DFT results

When ThPtAsN (No. 129) is calculated with DFT (r2SCAN), the net spin moment is 0.0 μ_B/atom.
When Co3GeSi2 (No. 143) is calculated with DFT (r2SCAN), the net spin moment is 0.0 μ_B/atom.
When Ag2V3SeS6 (No. 189) is calculated with DFT (r2SCAN) (remark: the magnetic order is undecided), the net spin moment is 0.0 μ_B/atom.
When NaMn2F5 (No. 63) is calculated with r²SCAN+U, the net spin moment is 0.0 μ_B/atom.